Within r2SCAN, the calcium aluminum sulfide CaAl4S7 (Pmn2_1, #31) is found to have a largest shear thickness coupling k2 of 10.1 %, a largest clamped film e31f of 0.33 C/m² and a largest harvesting figure of 1.4 GPa.

Within r2SCAN, NaYMgWO6 (P2_1, #4) is found to have a largest shear thickness coupling k2 of 3.0 %, a largest clamped film e31f of 0.53 C/m² and a largest harvesting figure of 1.8 GPa.

Within r2SCAN, Ca2SiB2O7 (P-421m) is found to have a largest shear thickness coupling k2 of 0.4 %, a largest clamped film e31f of 0.18 C/m² and a largest harvesting figure of 0.4 GPa.

Within r2SCAN, Ho3TaO7 (C2221) is found to have a largest shear thickness coupling k2 of 0.2 %, a largest clamped film e31f of 0.29 C/m² and a largest harvesting figure of 0.42 GPa.

Within r2SCAN, Zn2PN3 (Cmc21) is found to have a largest shear thickness coupling k2 of 2.1 %, a largest clamped film e31f of 0.63 C/m² and a largest harvesting figure of 4.3 GPa.

Within r2SCAN, the calcium platinum nitride Ca8PtN4 (F-43m, #216) is found to have a largest shear thickness coupling k2 of 3.7 %, a largest clamped film e31f of 0.41 C/m² and a largest harvesting figure of 0.96 GPa.

Within r2SCAN, Mg2InSbO6 (R3, #146) is found to have a largest shear thickness coupling k2 of 1.3 %, a largest clamped film e31f of 0.45 C/m² and a largest harvesting figure of 2.3 GPa.

the cadmium beryllium oxide CdBeO2 (Pna2_1, #33) was studied in r2SCAN, where its largest shear thickness coupling k2 equals 10.1 %, its largest clamped film e31f equals 1.32 C/m² and its largest harvesting figure equals 17.1 GPa.

Within r2SCAN, ordered Mg0.75Hg0.25S (Pmn2_1, #31) is found to have a largest shear thickness coupling k2 of 6.3 %, a largest clamped film e31f of 0.49 C/m² and a largest harvesting figure of 3.1 GPa.

Within r²SCAN+U and PBEsol+U, the cerium beryllium chromium sulfide Ce3BeCrS7 (P6_3, #173) is found to have a largest shear thickness coupling k2 of 5.9 %, a largest clamped film e31f of 0.64 C/m² and a largest harvesting figure of 2.6 GPa.

Within r²SCAN+rVV10 and r²SCAN, ordered Hg0.5Cd0.5S (P3m1, #156) is found to have a largest shear thickness coupling k2 of 8.0 %, a largest clamped film e31f of 0.64 C/m² and a largest harvesting figure of 3.5 GPa.

the copper iron tin sulfide Cu2FeSnS4 (I-42m, #121) was studied in r²SCAN and PBEsol+U, where its largest shear thickness coupling k2 equals 0.1 %, its largest clamped film e31f equals 0.10 C/m² and its largest harvesting figure equals 0.1 GPa.

Within r2SCAN, Y2MgSnO6 (R3) is found to have a largest shear thickness coupling k2 of 5.2 %, a largest clamped film e31f of 0.54 C/m² and a largest harvesting figure of 2.4 GPa.

Within r2SCAN, half-Heusler LiGaSi is found to have a largest shear thickness coupling k2 of 0.1 %, a largest clamped film e31f of 0.13 C/m² and a largest harvesting figure of 0.09 GPa.

Within r2SCAN, ordered Ga0.25Al0.75N (P-43m, #215) is found to have a largest shear thickness coupling k2 of 1.5 %, a largest clamped film e31f of 0.46 C/m² and a largest harvesting figure of 2.9 GPa.

Within r2SCAN, the strontium sulfide SrS3 (P-42_1m, #113) is found to have a largest shear thickness coupling k2 of 5.0 %, a largest clamped film e31f of 0.43 C/m² and a largest harvesting figure of 1.9 GPa.

Co3CrSe4 (P-43m) was studied in r²SCAN+U and HSE06, where its largest shear thickness coupling k2 equals 9.6 %, its largest clamped film e31f equals 0.62 C/m² and its largest harvesting figure equals 2.9 GPa.

Within r²SCAN+rVV10 and r²SCAN, TlAgTeO3 (Iba2, #45) is found to have a largest shear thickness coupling k2 of 7.4 %, a largest clamped film e31f of 0.47 C/m² and a largest harvesting figure of 1.4 GPa.

GeV3O9 (Cc) was studied in r²SCAN+U and HSE06, where its largest shear thickness coupling k2 equals 0.3 %, its largest clamped film e31f equals 0.11 C/m² and its largest harvesting figure equals 0.14 GPa.

Ca2MgBiSb (Cmc21) was studied in r²SCAN+rVV10 and r²SCAN, where its largest shear thickness coupling k2 equals 11.5 %, its largest clamped film e31f equals 1.03 C/m² and its largest harvesting figure equals 4.4 GPa.

chalcopyrite CuGaS2 was studied in r2SCAN, where its largest shear thickness coupling k2 equals 0.1 %, its largest clamped film e31f equals 0.09 C/m² and its largest harvesting figure equals 0.1 GPa.

the manganese titanium vanadium oxide MnTiV2O6 (P1, #1) was studied in r²SCAN+U and HSE06, where its largest shear thickness coupling k2 equals 14.5 %, its largest clamped film e31f equals 1.86 C/m² and its largest harvesting figure equals 20.1 GPa.

Within r2SCAN, the lanthanum copper zinc phosphide LaCuZnP2 (P3m1, #156) is found to have a largest shear thickness coupling k2 of 4.7 %, a largest clamped film e31f of 0.70 C/m² and a largest harvesting figure of 2.1 GPa.

Within r²SCAN+U and HSE06, the magnesium iron chromium oxide MgFeCrO4 (P4_122, #91) is found to have a largest shear thickness coupling k2 of 0.0 %, a largest clamped film e31f of 0.03 C/m² and a largest harvesting figure of 0.01 GPa.